Simulation summary

* clean Mo(110), reaction SiMe3(NEt2) → C7H18NSi* + H* (by C-H scission; SiMe3(NEt2) = (diethylamino)trimethylsilane), cell footprint 1.12 nm², gas pressure set to 10 Pa: transition-state theory on rev-vdW-DF2//r²SCAN+rVV10 (remark: this method missed its lab check on sticking probabilities; assumes that the H is carried off) log10 of the net rate per site in s⁻¹, ignoring competing reactions (150 °C) 4.3, log10 of the net rate per site in s⁻¹, ignoring competing reactions (250 °C) 4.1, log10 of the net rate per site in s⁻¹, ignoring competing reactions (350 °C) 3.3, log10 of the net rate per site in s⁻¹, ignoring competing reactions (450 °C) 2.7
* a-SiO<sub>2</sub> with a surface OH coverage of 4.1 per nm², reaction O-H* + HfCp2Cl2 → O-Hf(C5H5)Cl2* + CpH (HfCp2Cl2 = dichlorobis(cyclopentadienyl)hafnium) at a full inhibitor layer of acetic acid (bound by AcOH + OH* → C2H3O2* + H2O; 3.4 per nm²), less one molecule per cell,, cell footprint 1.45 nm², gas pressure set to 10 Pa: transition-state theory on ωB97M-V//r²SCAN+rVV10 (remark: not checked against measurements; one patch of a glass that a learned potential made; the slab has a lower form; with estimated vibrations) log10 of the net rate per site in s⁻¹, ignoring competing reactions (150 °C) -13.2, log10 of the net rate per site in s⁻¹, ignoring competing reactions (250 °C) -11.3, log10 of the net rate per site in s⁻¹, ignoring competing reactions (350 °C) -10.0
* bare Ru(0001), reaction Hf(OiPr)4 → C12H27HfO4* + H* (by C-H scission; Hf(OiPr)4 = tetraisopropoxohafnium) at a full inhibitor layer of butanethiol (bound by BuSH → C4H9S* + ½ H2; 5.7 per nm²), 1.57 nm² cell, gas at 10 Pa: transition-state theory on r²SCAN+rVV10 (remark: not checked against measurements; from a constrained structure, not a true saddle; the final products' energy is unknown; the inhibitors move aside, over an unknown barrier; with estimated vibrations) log10 of the net rate per site in s⁻¹, ignoring competing reactions (150 °C) -36.4, log10 of the net rate per site in s⁻¹, ignoring competing reactions (250 °C) -30.3, log10 of the net rate per site in s⁻¹, ignoring competing reactions (350 °C) -26.2
* clean C54-TiSi<sub>2</sub>(001) surface, reaction HfCl4 → HfCl3* + Cl* at a full inhibitor layer of pyridine (bound by pyridine → C5H4N* + H*; 3.8 per nm²), less one molecule per cell,, cell footprint 1.57 nm², gas pressure set to 10 Pa: transition-state theory on r²SCAN+rVV10 (remark: not checked against measurements; a higher saddle may lie on the way; the product can fall back, so it assumes a further step that takes 1 s; the slab has a lower form; with estimated vibrations) log10 of the net rate per site in s⁻¹, ignoring competing reactions (150 °C) -9.7, log10 of the net rate per site in s⁻¹, ignoring competing reactions (250 °C) -10.5, log10 of the net rate per site in s⁻¹, ignoring competing reactions (350 °C) -11.0
* a-Al<sub>2</sub>O<sub>3</sub> with a surface OH coverage of 7.2 per nm², reaction C2H5S* + H* → EtSH at a full inhibitor layer of ethanethiol (bound by EtSH + OH* → C2H5S* + H2O; 4.5 per nm²), simulation cell cross-section 1.11 nm²: transition-state theory on r²SCAN+rVV10 (remark: this method missed its lab check on layers' densities and losses; an unconfirmed saddle; one patch of a glass that a learned potential made; the slab has a lower form; with estimated vibrations) log10 of the net rate per site in s⁻¹, ignoring competing reactions (150 °C) -3.0, log10 of the net rate per site in s⁻¹, ignoring competing reactions (250 °C) 0.9, log10 of the net rate per site in s⁻¹, ignoring competing reactions (350 °C) 3.5, log10 of the net rate per site in s⁻¹, ignoring competing reactions (450 °C) 5.3
* a-HfO<sub>2</sub> with a surface OH coverage of 6.7 per nm², reaction [C6H13S]* + HfCl4 → Cl* + [C6H13S]HfCl3 at a full inhibitor layer of hexanethiol (bound by HexSH + OH* → C6H13S* + H2O; 4.2 per nm²), cell footprint 1.19 nm², gas pressure set to 10 Pa: transition-state theory on ωB97M-V//r²SCAN+rVV10 (remark: not checked against measurements; from a constrained structure, not a true saddle; in the adsorbed product the ligand only bridges to the surface; one patch of a glass that a learned potential made; other bonds change too; the separated products may be too high; the top may be a constrained point on the way into the layer; with estimated vibrations) log10 of the net rate per site in s⁻¹, ignoring competing reactions (150 °C) -2.8, log10 of the net rate per site in s⁻¹, ignoring competing reactions (250 °C) -2.5, log10 of the net rate per site in s⁻¹, ignoring competing reactions (350 °C) -2.3
* OH-covered wurtzite CoO(0001) (5.7 bridging OH/nm²) as a model for the native oxide on Co, reaction HfCl4 → HfCl4* (between the inhibitors) at a full inhibitor layer of aniline (bound by aniline + OH* → C6H6N* + H2O; 3.6 per nm²), cell footprint 1.40 nm², gas pressure set to 10 Pa: transition-state theory on r²SCAN+rVV10 (remark: not checked against measurements; a lower path may exist; from a constrained structure, not a true saddle; the top may be a constrained point on the way into the layer; with estimated vibrations) log10 of the net rate per site in s⁻¹, ignoring competing reactions (150 °C) -8.6, log10 of the net rate per site in s⁻¹, ignoring competing reactions (250 °C) -4.4, log10 of the net rate per site in s⁻¹, ignoring competing reactions (350 °C) -1.5
* clean W(110), reaction Hf(NMe2)4 → C8H23HfN4* + H* (by C-H scission; Hf(NMe2)4 = tetrakis(dimethylamido)hafnium) at a full inhibitor layer of benzaldehyde (bound by benzaldehyde → C7H5O* + ½ H2; 2.0 per nm²), cell footprint 1.48 nm², gas pressure set to 10 Pa: transition-state theory on optB88-vdW//r²SCAN+rVV10 (remark: not checked against measurements; assumes that the H is carried off; with estimated vibrations) log10 of the net rate per site in s⁻¹, ignoring competing reactions (150 °C) -0.7, log10 of the net rate per site in s⁻¹, ignoring competing reactions (250 °C) -1.8, log10 of the net rate per site in s⁻¹, ignoring competing reactions (350 °C) -2.6